Relaxed structures from a DFT study of these cases:
- C on Si's site with added F near the interface of nitrided SiO2 on the polar faces of 4H-SiC
- C on Si's site near the interface of nitrided SiO2 on the polar faces of 4H-SiC

They can include metastable forms and reference structures, such as a clean host or a free molecule. Learned potentials proposed many of the starting structures, and made any amorphous part.

A periodic cell (C84FH3N13O62Si121, charge -2, net moment 1 μB), relaxed in r2SCAN:
284
Lattice="11.0972 0 0 -0.4268 11.089 0 -0.4669 -0.38 26.8402" pbc="T T T"
C 7.984 0.707 0.531
C 2.021 2.065 0.709
C 3.283 7.294 0.689
C 0.205 7.957 0.68
C 10.125 2.946 0.789
C 6.335 6.526 0.753
N 5.001 1.383 0.907
C 1.211 5.066 0.852
N 8.37 8.791 0.877
N 5.402 9.57 0.855
N 2.446 10.255 0.928
N 10.538 10.976 0.884
N 7.088 3.616 0.955
N 4.188 4.292 0.959
N 9.244 5.832 0.993
Si 9.725 1.14 1.306
Si 6.676 1.909 1.343
Si 5.022 7.86 1.286
Si 1.991 8.557 1.33
Si 10.04 9.295 1.295
Si 7.099 10.011 1.254
Si 1.572 0.328 1.358
Si 3.755 2.595 1.359
Si 0.759 3.341 1.422
Si 8.769 4.144 1.427
Si 5.836 4.785 1.431
Si 2.94 5.521 1.423
Si 8.043 7.083 1.405
Si 4.136 10.763 1.357
Si -0.163 6.258 1.46
C 1.573 0.383 3.234
C 9.677 1.139 3.2
C 6.708 1.861 3.225
C 3.711 2.599 3.244
C 4.988 7.779 3.194
C 1.988 8.502 3.219
C 10.119 9.245 3.199
C 7.123 10.035 3.176
C 4.14 10.738 3.236
C 0.74 3.342 3.278
C 8.822 4.095 3.285
C 5.851 4.839 3.289
C 2.879 5.571 3.282
C -0.124 6.296 3.301
C 7.974 7.064 3.272
Si 8.831 10.493 3.846
Si 6.273 0.147 3.877
Si 3.284 0.875 3.881
Si 0.295 1.611 3.876
Si 8.402 2.36 3.887
Si 5.429 3.099 3.89
Si 2.45 3.836 3.908
Si 10.537 4.572 3.913
Si 7.55 5.336 3.924
Si 4.577 6.068 3.91
Si 1.586 6.789 3.906
Si 9.685 7.544 3.904
Si 6.694 8.304 3.865
Si 3.705 9.012 3.865
Si 0.716 9.743 3.869
C 8.828 10.486 5.745
C 6.272 0.145 5.772
C 3.29 0.878 5.758
C 0.293 1.613 5.751
C 8.408 2.357 5.773
C 5.444 3.105 5.761
C 2.445 3.838 5.777
C 10.534 4.583 5.774
C 7.55 5.333 5.798
C 4.572 6.069 5.792
C 1.58 6.788 5.786
C 9.681 7.54 5.78
C 6.687 8.29 5.768
C 3.704 9.008 5.764
C 0.72 9.741 5.754
Si 1.58 0.383 6.384
Si 9.688 1.118 6.39
Si 6.704 1.867 6.423
Si 3.744 2.605 6.385
Si 0.719 3.349 6.385
Si 8.828 4.092 6.411
Si 5.846 4.83 6.434
Si 2.867 5.56 6.428
Si -0.136 6.306 6.415
Si 7.973 7.057 6.425
Si 4.985 7.79 6.428
Si 1.996 8.511 6.413
Si 10.111 9.259 6.404
Si 7.12 10.006 6.416
Si 4.135 10.738 6.409
C 1.589 0.392 8.242
C 3.772 2.604 8.219
C 0.701 3.359 8.223
C 9.689 1.109 8.261
C 6.706 1.864 8.31
C 8.819 4.094 8.277
C 5.836 4.83 8.315
C 2.866 5.559 8.303
C -0.142 6.311 8.284
C 7.973 7.056 8.31
C 4.98 7.788 8.315
C 1.991 8.505 8.293
C 10.109 9.261 8.282
C 7.115 10.003 8.308
C 4.13 10.732 8.296
Si 2.05 2.164 8.845
Si -0.1 -0.102 8.888
Si 7.996 0.638 8.947
Si 4.98 1.375 8.942
Si 10.105 2.845 8.865
Si 7.123 3.601 8.944
Si 1.153 5.08 8.917
Si 9.26 5.811 8.939
Si 2.407 10.24 8.902
Si 4.12 4.307 8.979
Si 6.263 6.556 8.955
Si 3.27 7.282 8.967
Si 0.278 8.023 8.952
Si 8.406 8.784 8.95
Si 5.396 9.512 8.966
C 2.167 2.509 10.523
C 10.111 2.85 10.711
C 8.045 0.641 10.841
C 4.977 1.382 10.845
C 7.137 3.608 10.835
C 1.127 5.171 10.779
C 9.252 5.811 10.836
C 6.275 6.586 10.847
C 8.399 8.799 10.847
C 2.276 10.208 10.798
C -0.413 10.929 10.782
C 4.193 4.382 10.887
C 3.261 7.291 10.871
C 0.247 8.022 10.86
C 5.347 9.533 10.872
Si 0.772 3.369 11.167
C 1.028 10.928 11.211
Si 8.872 4.062 11.44
Si 9.823 1.15 11.456
Si 6.706 1.876 11.452
Si 3.677 2.648 11.47
Si 5.878 4.858 11.49
Si 2.835 5.553 11.494
Si -0.146 6.303 11.498
Si 7.983 7.066 11.452
Si 4.962 7.781 11.507
Si 1.94 8.485 11.524
Si 10.12 9.278 11.512
Si 7.097 10.028 11.472
Si 4.02 10.781 11.514
F 1.74 0.8 12.082
C 0.734 3.284 12.907
C 9.761 1.176 13.347
C 6.681 1.893 13.325
C 7.99 7.069 13.323
C 3.656 2.607 13.445
C 8.897 4.061 13.357
C 5.897 4.846 13.399
C 2.815 5.528 13.428
C -0.149 6.27 13.443
C 4.952 7.745 13.427
C 1.929 8.521 13.424
C 10.121 9.325 13.434
C 7.095 10.03 13.361
C 4.053 10.748 13.435
Si 8.429 2.358 13.914
Si 2.194 3.761 13.913
Si -0.367 4.394 13.892
Si 7.649 5.33 13.928
Si 6.227 0.177 13.97
Si 5.406 3.136 13.997
Si 4.539 5.979 14.05
Si 9.674 7.593 13.986
Si 6.685 8.28 13.979
Si 3.647 8.993 13.97
Si 8.822 10.566 13.95
Si 0.386 1.845 14.095
Si 1.542 6.731 14.093
Si 3.234 0.911 14.271
Si 0.702 9.823 14.265
C 1.498 0.475 14.417
C 0.708 3.454 15.232
H 6.699 8.271 15.463
O 8.453 2.194 15.565
O 7.904 5.429 15.558
O 3.474 8.857 15.602
O 8.613 10.72 15.602
N 6.388 0.424 15.723
O 4.554 5.699 15.704
N 9.495 7.719 15.715
O 3.803 1.036 15.826
N 5.487 3.153 15.773
N 1.616 6.676 15.897
N 0.735 9.245 15.964
Si 8.01 0.755 16.19
H 0.701 3.486 16.321
Si 2.139 8.303 16.346
Si 5.228 1.531 16.366
Si 8.958 6.268 16.448
Si 5.02 4.514 16.725
O 10.295 5.365 16.769
Si -0.624 8.656 16.791
Si 0.584 6.142 17.197
O 8.006 0.876 17.781
O 3.906 3.92 17.808
O 6.084 5.182 17.77
O 8.214 6.738 17.783
O -0.005 7.545 17.824
O 2.65 8.221 17.87
O 9.732 9.581 17.91
O 5.13 1.619 18.001
Si 6.861 6.353 18.545
O 1.148 5.547 18.64
Si 4.05 2.597 18.741
O 5.959 7.693 18.699
O 0.299 0.599 18.812
O 2.61 1.88 18.902
Si 10.012 10.438 19.235
Si 7.65 0.401 19.267
O 2.058 10.318 19.3
O 6.056 10.352 19.326
Si 2.492 8.764 19.36
Si 1.767 0.665 19.499
Si 5.551 8.854 19.744
O 9.027 -0.208 19.83
O 7.408 5.829 19.974
Si 0.675 6.327 20.018
O 3.965 8.786 20.033
O 7.4 1.739 20.143
O 10.131 6.205 20.144
O 1.458 7.77 20.134
O 4.573 2.877 20.247
O -0.377 9.784 20.585
Si 8.788 5.525 20.761
O 8.909 3.896 20.872
O 1.491 0.815 21.114
O 6.261 8.459 21.14
Si 7.903 2.711 21.343
O 1.168 5.599 21.399
Si 5.106 2.636 21.742
Si 0.236 10.678 21.81
O 6.535 3.385 21.916
O 5.409 1.083 22.135
O 8.568 6.132 22.238
O 7.633 10.416 22.182
O 8.637 1.844 22.503
Si 6.622 9.21 22.503
O 10.561 0.107 22.747
O 3.98 3.128 22.779
O 1.266 9.909 22.803
Si 8.999 0.344 23
Si 1.275 5.774 22.992
O 5.315 9.821 23.226
O 2.327 6.923 23.431
Si 5.282 0.246 23.515
Si 7.719 6.607 23.501
O 7.322 8.16 23.469
O 1.819 4.379 23.581
O 6.387 5.7 23.665
O -0.114 6.133 23.728
O 3.727 0.225 23.88
Si 3.176 3.669 24.057
Si 2.037 10.363 24.159
O 8.659 0.027 24.571
O 6.161 0.87 24.746
O 4.576 7.322 24.658
O 4.192 4.688 24.796
Si 5.287 5.872 24.826
O 8.623 6.534 24.819
Si 2.979 7.522 24.776
O 2.567 9.058 24.925
O 1.502 0.137 25.118
O 2.647 2.531 25.075
Si 10.118 6.056 25.094
O -0.056 2.164 25.199
O 8.268 2.377 25.336
O 9.979 4.471 25.447
Si 7.613 0.868 25.504
Si 1.417 1.655 25.684
Si 9.732 2.915 25.818
O 2.529 6.702 26.107
O -0.29 7.156 26.105
O 6.124 5.895 26.197
H 0.792 4.692 26.602

A periodic cell (C84FH3N13O62Si121, charge +3), relaxed in r2SCAN:
284
Lattice="11.0972 0 0 -0.4268 11.089 0 -0.4669 -0.38 26.8402" pbc="T T T"
C 7.987 0.701 0.537
C 2.027 2.055 0.708
C 6.337 6.506 0.738
C 3.282 7.267 0.657
C 0.223 7.929 0.655
C 10.131 2.937 0.788
N 5.01 1.375 0.918
C 1.218 5.047 0.853
N 8.383 8.781 0.882
N 5.412 9.565 0.855
N 2.457 10.25 0.934
N 10.547 10.966 0.893
N 7.097 3.604 0.971
N 4.196 4.277 0.966
N 9.249 5.818 1.005
Si 7.111 10.012 1.229
Si 1.581 0.327 1.336
Si 9.726 1.136 1.286
Si 6.686 1.898 1.336
Si 3.758 2.583 1.339
Si 5.036 7.862 1.263
Si 2.003 8.564 1.313
Si 10.05 9.291 1.271
Si 4.149 10.76 1.339
Si 0.765 3.323 1.409
Si 8.778 4.127 1.418
Si 5.841 4.767 1.425
Si 2.946 5.496 1.411
Si -0.155 6.232 1.448
Si 8.055 7.074 1.391
C 1.586 0.37 3.237
C 9.688 1.125 3.202
C 6.716 1.853 3.239
C 3.72 2.588 3.247
C 4.997 7.764 3.182
C 2.006 8.483 3.206
C 10.132 9.225 3.195
C 7.136 10.021 3.174
C 4.154 10.726 3.233
C 0.75 3.327 3.284
C 8.834 4.08 3.297
C 5.858 4.821 3.299
C 2.887 5.553 3.285
C -0.115 6.276 3.305
C 7.979 7.049 3.272
Si 6.706 8.295 3.845
Si 3.722 9.004 3.84
Si 0.73 9.729 3.835
Si 8.843 10.482 3.823
Si 6.287 0.137 3.858
Si 3.303 0.867 3.855
Si 0.301 1.6 3.856
Si 8.413 2.345 3.878
Si 5.43 3.083 3.886
Si 2.457 3.819 3.897
Si 10.55 4.549 3.907
Si 7.558 5.32 3.911
Si 4.585 6.055 3.891
Si 1.596 6.772 3.884
Si 9.695 7.523 3.884
C 0.737 9.716 5.737
C 8.847 10.469 5.748
C 6.293 0.134 5.77
C 3.314 0.868 5.752
C 0.305 1.596 5.758
C 8.422 2.34 5.789
C 5.438 3.088 5.79
C 2.449 3.822 5.796
C 10.552 4.554 5.798
C 7.558 5.318 5.801
C 4.581 6.058 5.79
C 1.591 6.776 5.784
C 9.693 7.517 5.779
C 6.7 8.279 5.765
C 3.721 8.998 5.755
Si 1.606 0.36 6.3
Si 9.701 1.099 6.375
Si 6.714 1.855 6.406
Si 3.733 2.591 6.388
Si 0.736 3.32 6.388
Si 8.833 4.08 6.395
Si 5.852 4.821 6.413
Si 2.878 5.553 6.404
Si -0.121 6.285 6.392
Si 7.981 7.043 6.404
Si 5.001 7.778 6.402
Si 2.019 8.496 6.376
Si 10.128 9.233 6.364
Si 7.137 9.994 6.393
Si 4.162 10.724 6.368
C 1.629 0.344 8.168
C 9.715 1.089 8.311
C 6.717 1.864 8.311
C 3.73 2.591 8.295
C 0.73 3.307 8.304
C 8.82 4.089 8.277
C 5.839 4.822 8.314
C 2.872 5.55 8.298
C -0.125 6.279 8.282
C 7.984 7.051 8.31
C 4.997 7.779 8.304
C 2.019 8.492 8.294
C 10.14 9.229 8.274
C 7.14 10.001 8.308
C 4.173 10.728 8.284
Si 2.032 2.041 8.816
Si 2.474 10.215 8.816
Si -0.475 10.943 8.777
Si 7.99 0.634 8.94
Si 5.009 1.367 8.93
Si 10.071 2.846 8.872
Si 7.122 3.603 8.935
Si 4.136 4.32 8.949
Si 1.165 5.061 8.892
Si 9.263 5.809 8.923
Si 6.271 6.551 8.94
Si 3.3 7.268 8.946
Si 0.311 7.983 8.917
Si 8.425 8.78 8.926
Si 5.435 9.491 8.943
C 10.004 2.92 10.734
C 0.03 10.773 10.697
C 4.986 1.379 10.837
C 2.004 1.76 10.759
C 7.107 3.631 10.842
C 1.159 5 10.771
C 9.255 5.852 10.834
C 6.264 6.569 10.842
C 0.322 7.932 10.834
C 8.466 8.853 10.829
C 2.419 10.313 10.817
C 1.82 0.252 10.908
C 7.947 0.669 10.858
C 4.097 4.292 10.865
C 3.272 7.281 10.859
C 5.41 9.503 10.855
Si 0.693 3.201 11.165
Si 7.983 7.098 11.444
F 10.821 0.629 11.548
Si 6.639 1.931 11.482
Si 3.67 2.539 11.497
Si 8.803 4.167 11.464
Si 5.825 4.842 11.495
Si 2.825 5.532 11.5
Si -0.119 6.223 11.494
Si 4.975 7.768 11.508
Si 1.978 8.5 11.483
Si 10.223 9.177 11.485
Si 7.118 10.024 11.488
Si 4.157 10.765 11.481
Si 9.366 1.483 11.641
C 0.722 3.298 12.905
C 7.969 7.115 13.303
C 6.628 1.937 13.351
C 3.635 2.621 13.406
C 8.854 4.112 13.394
C 5.862 4.87 13.402
C 2.795 5.533 13.427
C -0.152 6.283 13.434
C 4.939 7.758 13.425
C 1.939 8.538 13.363
C 10.103 9.376 13.373
C 7.073 10.052 13.366
C 4.076 10.756 13.376
C 9.591 1.294 13.466
Si 2.194 3.777 13.906
Si -0.412 4.437 13.911
Si 7.611 5.399 13.946
Si 3.654 9.015 13.949
Si 6.216 0.205 13.995
C 1.497 0.484 14.005
Si 0.269 1.867 14.033
Si 5.37 3.175 14.031
Si 9.646 7.625 13.97
Si 6.664 8.304 13.998
Si 8.752 10.607 13.977
Si 3.301 0.93 14.14
Si 8.298 2.464 14.071
Si 4.518 6.001 14.081
Si 1.54 6.764 14.092
Si 0.687 9.753 14.142
C 0.7 3.431 15.207
H 6.682 8.292 15.476
O 7.893 5.52 15.551
O 3.459 8.959 15.566
O 8.556 10.793 15.609
N 6.302 0.443 15.727
O 3.679 1.01 15.73
O 8.312 2.272 15.694
O 4.506 5.712 15.711
N 9.474 7.824 15.674
N 5.362 3.157 15.776
N 1.603 6.807 15.863
N 0.722 9.394 15.86
Si 7.914 0.78 16.27
H 0.683 3.374 16.296
Si 2.139 8.424 16.345
Si 5.095 1.524 16.369
Si 8.948 6.364 16.451
O 10.322 5.473 16.662
Si 4.986 4.546 16.774
Si 10.44 8.79 16.753
Si 0.577 6.256 17.195
O 6.111 5.225 17.719
O -0.006 7.679 17.743
O 7.908 0.844 17.837
O 8.21 6.82 17.775
O 3.895 3.963 17.857
O 2.608 8.368 17.855
O 9.743 9.724 17.856
O 4.975 1.593 17.976
O 1.135 5.642 18.598
Si 6.865 6.383 18.563
O 5.947 7.704 18.725
Si 4.006 2.633 18.806
O 0.284 0.669 18.854
O 2.545 1.976 18.98
O 2.06 10.403 19.333
Si 10.011 10.494 19.26
Si 7.615 0.389 19.358
Si 2.467 8.841 19.392
O 6.015 10.355 19.397
Si 1.738 0.733 19.583
O 9.008 -0.232 19.847
Si 5.527 8.847 19.8
O 7.438 5.809 19.947
Si 0.678 6.357 20.038
O 3.935 8.781 20.044
O 10.141 6.211 20.123
O 1.424 7.816 20.101
O 7.411 1.754 20.186
O 4.627 2.88 20.26
O -0.363 9.801 20.569
Si 8.804 5.532 20.777
O 8.928 3.91 20.916
O 1.455 0.837 21.187
O 6.229 8.432 21.187
Si 7.926 2.723 21.393
O 1.206 5.62 21.386
Si 5.133 2.635 21.774
Si 0.224 10.658 21.842
O 6.556 3.388 21.967
O 5.413 1.077 22.154
O 8.574 6.191 22.225
O 7.578 10.437 22.188
O 8.672 1.841 22.532
Si 6.596 9.212 22.539
O 10.535 0.032 22.779
O 3.986 3.127 22.783
O 1.268 9.881 22.811
Si 8.983 0.325 23.013
Si 1.306 5.771 22.986
O 5.286 9.81 23.265
O 2.366 6.913 23.429
Si 5.264 0.243 23.533
Si 7.73 6.637 23.505
O 7.326 8.187 23.512
O 1.827 4.375 23.582
O 6.404 5.717 23.669
O -0.086 6.139 23.716
O 3.709 0.226 23.898
Si 3.185 3.665 24.059
Si 2.031 10.349 24.166
O 8.642 0.017 24.588
O 4.592 7.318 24.736
O 6.136 0.874 24.773
O 4.198 4.686 24.81
Si 5.302 5.858 24.824
O 8.644 6.54 24.822
Si 2.996 7.526 24.769
O 2.558 9.047 24.955
O 1.495 0.118 25.138
O 2.653 2.534 25.092
Si 10.135 6.046 25.064
O -0.057 2.155 25.201
O 8.258 2.383 25.352
Si 7.598 0.874 25.491
O 9.996 4.473 25.462
Si 1.42 1.647 25.664
Si 9.732 2.912 25.799
O 2.523 6.685 26.113
O -0.265 7.151 26.105
O 6.145 5.855 26.209
H 0.796 4.668 26.602

A periodic cell (C84FH3N13O62Si121, charge -3), relaxed in r2SCAN:
284
Lattice="11.0972 0 0 -0.4268 11.089 0 -0.4669 -0.38 26.8402" pbc="T T T"
C 7.984 0.709 0.53
C 2.022 2.067 0.707
C 3.284 7.297 0.691
C 0.206 7.959 0.682
C 10.125 2.948 0.788
C 6.335 6.529 0.754
N 5.001 1.385 0.904
C 1.212 5.069 0.85
N 8.371 8.793 0.875
N 5.403 9.571 0.853
N 2.447 10.257 0.925
N 10.539 10.979 0.881
N 7.089 3.619 0.951
N 4.189 4.295 0.956
N 9.246 5.835 0.99
Si 9.726 1.142 1.309
Si 6.676 1.912 1.345
Si 5.023 7.862 1.292
Si 1.992 8.559 1.334
Si 10.041 9.298 1.299
Si 7.1 10.012 1.258
Si 1.573 0.329 1.36
Si 3.757 2.598 1.362
Si 0.76 3.344 1.424
Si 8.77 4.147 1.429
Si 5.837 4.787 1.434
Si 2.941 5.524 1.427
Si 8.044 7.085 1.409
Si 4.137 10.765 1.361
Si -0.162 6.261 1.464
C 1.574 0.385 3.232
C 9.678 1.142 3.199
C 6.709 1.863 3.223
C 3.712 2.601 3.242
C 4.99 7.781 3.195
C 1.99 8.504 3.219
C 10.12 9.248 3.199
C 7.125 10.036 3.175
C 4.141 10.74 3.235
C 0.741 3.345 3.277
C 8.823 4.098 3.283
C 5.852 4.842 3.288
C 2.88 5.573 3.282
C -0.123 6.299 3.301
C 7.975 7.066 3.272
Si 6.275 0.15 3.881
Si 3.285 0.877 3.885
Si 0.296 1.613 3.88
Si 8.402 2.363 3.89
Si 5.431 3.101 3.893
Si 2.451 3.839 3.912
Si 10.538 4.574 3.916
Si 7.551 5.338 3.929
Si 4.578 6.07 3.916
Si 1.587 6.792 3.912
Si 9.686 7.547 3.91
Si 6.695 8.306 3.871
Si 3.707 9.015 3.871
Si 0.718 9.746 3.874
Si 8.832 10.495 3.851
C 0.295 1.615 5.749
C 8.83 10.488 5.744
C 6.276 0.147 5.769
C 3.292 0.88 5.756
C 8.408 2.361 5.769
C 5.446 3.107 5.76
C 2.447 3.84 5.777
C 10.534 4.586 5.773
C 7.551 5.336 5.798
C 4.574 6.071 5.793
C 1.582 6.791 5.786
C 9.683 7.544 5.781
C 6.688 8.292 5.769
C 3.706 9.011 5.763
C 0.722 9.743 5.753
Si 1.582 0.384 6.392
Si 9.689 1.122 6.394
Si 6.705 1.869 6.427
Si 3.745 2.605 6.39
Si 0.719 3.35 6.39
Si 8.829 4.094 6.416
Si 5.847 4.831 6.44
Si 2.868 5.563 6.436
Si -0.134 6.309 6.421
Si 7.976 7.06 6.433
Si 4.985 7.793 6.436
Si 1.998 8.515 6.424
Si 10.114 9.264 6.415
Si 7.124 10.008 6.423
Si 4.138 10.741 6.414
C 1.593 0.396 8.242
C 3.774 2.604 8.218
C 0.701 3.36 8.222
C 9.69 1.114 8.253
C 6.709 1.866 8.309
C 8.819 4.097 8.277
C 5.835 4.831 8.316
C 2.866 5.561 8.304
C -0.14 6.312 8.284
C 7.975 7.059 8.312
C 4.98 7.789 8.317
C 1.992 8.511 8.294
C 10.114 9.267 8.284
C 7.119 10.003 8.309
C 4.135 10.735 8.289
Si 2.049 2.161 8.846
Si -0.094 -0.091 8.911
Si 8.001 0.638 8.95
Si 4.981 1.373 8.943
Si 10.104 2.844 8.867
Si 7.123 3.602 8.947
Si 1.154 5.079 8.922
Si 9.261 5.814 8.943
Si 2.41 10.249 8.925
Si 4.115 4.304 8.986
Si 6.264 6.558 8.961
Si 3.266 7.287 8.983
Si 0.28 8.027 8.961
Si 8.415 8.788 8.968
Si 5.398 9.515 8.97
C 2.169 2.519 10.517
C 10.107 2.846 10.711
C -0.004 -0.149 10.771
C 8.042 0.639 10.84
C 4.975 1.375 10.844
C 7.136 3.604 10.835
C 1.125 5.167 10.78
C 9.251 5.808 10.837
C 6.276 6.582 10.85
C 2.302 10.195 10.786
C 4.194 4.376 10.89
C 3.252 7.288 10.88
C 0.247 8.011 10.852
C 8.414 8.796 10.856
C 5.352 9.529 10.871
Si 0.768 3.365 11.164
Si 9.832 1.131 11.449
Si 6.703 1.868 11.449
Si 8.873 4.058 11.437
C 0.975 10.712 11.433
Si 3.676 2.639 11.469
Si 5.878 4.856 11.489
Si 2.835 5.557 11.492
Si -0.145 6.308 11.494
Si 7.988 7.074 11.45
Si 4.953 7.777 11.502
Si 1.913 8.537 11.54
Si 10.187 9.318 11.534
Si 7.108 10.017 11.468
Si 4.005 10.766 11.504
F 1.766 0.802 12.055
C 0.733 3.282 12.903
C 9.758 1.172 13.345
C 6.68 1.888 13.323
C 7.989 7.062 13.324
C 3.656 2.602 13.442
C 8.896 4.057 13.355
C 5.897 4.841 13.4
C 2.816 5.519 13.428
C -0.149 6.267 13.443
C 4.953 7.74 13.426
C 1.938 8.501 13.439
C 10.105 9.316 13.448
C 7.093 10.026 13.36
C 4.05 10.742 13.433
Si 8.43 2.353 13.908
Si 2.193 3.755 13.908
Si -0.366 4.391 13.887
Si 7.649 5.326 13.926
Si 8.82 10.56 13.949
Si 6.221 0.17 13.962
Si 5.403 3.13 13.99
Si 4.539 5.977 14.043
Si 9.671 7.591 13.983
Si 6.685 8.277 13.974
Si 3.648 8.986 13.97
Si 0.389 1.835 14.08
Si 1.547 6.726 14.089
Si 0.704 9.822 14.194
Si 3.222 0.904 14.257
C 1.492 0.473 14.426
C 0.71 3.45 15.227
H 6.7 8.267 15.459
O 8.445 2.196 15.563
O 7.907 5.422 15.561
O 3.486 8.858 15.609
O 8.606 10.719 15.605
N 6.382 0.42 15.721
O 4.558 5.701 15.704
N 9.497 7.71 15.718
O 3.796 1.035 15.819
N 5.483 3.15 15.772
N 1.62 6.674 15.899
N 0.735 9.248 15.944
Si 8.003 0.755 16.18
H 0.703 3.482 16.317
Si 2.134 8.314 16.328
Si 5.22 1.525 16.355
Si 8.963 6.262 16.446
Si 5.018 4.511 16.716
O 10.297 5.361 16.782
Si -0.612 8.657 16.774
Si 0.588 6.144 17.191
O 8.002 0.88 17.776
O 3.904 3.922 17.807
O 6.079 5.175 17.774
O 8.216 6.727 17.786
O -0.003 7.547 17.824
O 2.641 8.233 17.863
O 9.737 9.577 17.905
O 5.121 1.612 17.996
Si 6.86 6.347 18.539
O 1.149 5.551 18.642
Si 4.048 2.596 18.732
O 5.961 7.691 18.698
O 0.295 0.602 18.814
O 2.603 1.889 18.908
Si 10.01 10.435 19.224
Si 7.65 0.4 19.256
Si 2.488 8.77 19.349
O 2.059 10.327 19.313
O 6.055 10.351 19.326
Si 1.763 0.671 19.498
Si 5.547 8.853 19.737
O 9.025 -0.212 19.823
O 7.401 5.83 19.977
Si 0.671 6.338 20.007
O 3.962 8.786 20.025
O 7.4 1.735 20.142
O 10.126 6.212 20.144
O 1.457 7.779 20.135
O 4.574 2.871 20.241
O -0.381 9.786 20.583
Si 8.785 5.527 20.755
O 8.908 3.896 20.868
O 1.482 0.823 21.114
O 6.252 8.461 21.138
Si 7.903 2.71 21.336
O 1.161 5.61 21.394
Si 5.106 2.634 21.735
Si 0.232 10.68 21.804
O 6.535 3.384 21.913
O 5.411 1.083 22.135
O 8.567 6.129 22.236
O 7.631 10.418 22.177
O 8.638 1.845 22.5
Si 6.62 9.211 22.498
O 10.557 0.104 22.748
O 3.981 3.128 22.773
O 1.264 9.914 22.798
Si 8.996 0.345 22.997
Si 1.271 5.778 22.986
O 5.318 9.823 23.229
O 2.321 6.927 23.43
Si 5.283 0.249 23.515
Si 7.72 6.607 23.498
O 7.323 8.16 23.462
O 1.819 4.383 23.57
O 6.386 5.702 23.664
O -0.116 6.133 23.728
O 3.727 0.227 23.877
Si 3.175 3.671 24.05
Si 2.036 10.367 24.154
O 8.653 0.027 24.567
O 4.573 7.325 24.644
O 6.161 0.874 24.745
O 4.19 4.691 24.787
Si 5.284 5.876 24.824
O 8.623 6.536 24.817
Si 2.977 7.525 24.773
O 2.566 9.062 24.919
O 1.502 0.141 25.113
O 2.644 2.534 25.067
Si 10.117 6.057 25.097
O -0.056 2.167 25.197
O 8.27 2.376 25.332
O 9.976 4.471 25.443
Si 7.613 0.869 25.508
Si 1.417 1.658 25.686
Si 9.732 2.916 25.82
O 2.534 6.706 26.105
O -0.29 7.158 26.104
O 6.119 5.904 26.195
H 0.794 4.696 26.601
